Calculations on orthorhombic BaSr3Pb3Si (space group Imm2, #44) with DFT (r2SCAN) yield a net spin moment of 0.00 μB/atom.
With r2SCAN+rVV10, we obtain for Mg3Ga2Si3N8 (space group P-4) a net spin moment of 0.00 μB/atom.
With r2SCAN+rVV10, we obtain for trigonal BaCd2Sb2 (space group P-3m1, #164) a net spin moment of 0.00 μB/atom.
Calculations on MgIrGe (space group Pnma) with DFT (r2SCAN) yield a net spin moment of 0.00 μB/atom.
Calculations on orthorhombic Ag2CdTeI2 (space group Imm2, #44) with r2SCAN+rVV10 yield a net spin moment of 0.00 μB/atom.
Calculations on tetragonal Y2Sc2Ge2C (space group I4/mmm, #139) with DFT (r2SCAN) yield a net spin moment of 0.00 μB/atom.
Calculations on monoclinic K2Sr2ThO5 (space group C2/m, #12) with DFT (r2SCAN) yield a net spin moment of 0.00 μB/atom.
Calculations on tetragonal Hf2CoIrBi2 (space group I-42d, #122) with r2SCAN+rVV10 yield a net spin moment of 0.00 μB/atom.
With r2SCAN+U, we obtain for MnVO3 (space group P-1) a net spin moment of 0.00 μB/atom.
With r2SCAN+rVV10, we obtain for Y4PtTe3 (space group Pm-3m) a net spin moment of 0.16 μB/atom.
Calculations on orthorhombic TaSF3 (space group Immm, #71) with r2SCAN+rVV10 yield a net spin moment of 0.00 μB/atom.
With DFT (r2SCAN), we obtain for BSeBr (space group Pnma) a net spin moment of 0.00 μB/atom.
With r2SCAN+rVV10, we obtain for Ti2BN (space group Cmcm) a net spin moment of 0.00 μB/atom.
Calculations on Sn3F8 (space group C2/m) with DFT (r2SCAN) yield a net spin moment of 0.00 μB/atom.
With DFT (r2SCAN), we obtain for monoclinic TlCuTiTe3 (space group P21/m, #11) a net spin moment of 0.00 μB/atom.
With DFT (r2SCAN), we obtain for tetragonal Hf2PtH2 (space group I4/mmm, #139) a net spin moment of 0.00 μB/atom.
With DFT (r2SCAN), we obtain for monoclinic sodium hydroxide (space group Cm, #8) a net spin moment of 0.00 μB/atom.
Calculations on monoclinic KNaTiO3 (space group C2/c, #15) with DFT (r2SCAN) yield a net spin moment of 0.00 μB/atom.
With DFT (r2SCAN), we obtain for rhombohedral Li2Ge2Br3Cl3 (space group R3, #146) a net spin moment of 0.00 μB/atom.
With DFT (r2SCAN), we obtain for hexagonal ZrCoAl (space group P-62m, #189) a net spin moment of 0.00 μB/atom.
With r2SCAN+rVV10, we obtain for tetragonal NaLiMg2As2 (space group P4/nmm, #129) a net spin moment of 0.00 μB/atom.
Calculations on trigonal K2Li2Th3P4 (space group P3m1, #156) with DFT (r2SCAN) yield a net spin moment of 0.00 μB/atom.
With r2SCAN+rVV10, we obtain for BaPdTe (space group P-6m2) a net spin moment of 0.00 μB/atom.
With DFT (r2SCAN), we obtain for tetragonal MgRu2P2 (space group I4/mmm, #139) a net spin moment of 0.00 μB/atom.
Calculations on cubic actinium dihydride (space group Fm-3m, #225) with DFT (r2SCAN) yield a net spin moment of 0.00 μB/atom.
Calculations on rhombohedral LaInO2 (space group R-3m, #166) with DFT (r2SCAN) yield a net spin moment of 0.00 μB/atom.
With r2SCAN+rVV10, we obtain for orthorhombic AsTeI (space group Pnma, #62) a net spin moment of 0.00 μB/atom.
Calculations on monoclinic HgZrO3 (space group C2/m, #12) with r2SCAN+D4 yield a net spin moment of 0.00 μB/atom.
With r2SCAN+rVV10, we obtain for tetragonal CaAl2Te4 (space group P4/nbm, #125) a net spin moment of 0.00 μB/atom.
With DFT (r2SCAN), we obtain for Pr4Sc3Rh5O18 (space group P21) (remark: 4f moments left out) a net spin moment of 0.00 μB/atom.
With DFT (r2SCAN), we obtain for triclinic HgSeO2F (space group P-1, #2) a net spin moment of 0.00 μB/atom.
With r2SCAN+rVV10, we obtain for cubic Ce3SnC (space group Pm-3m, #221) a net spin moment of 0.53 μB/atom.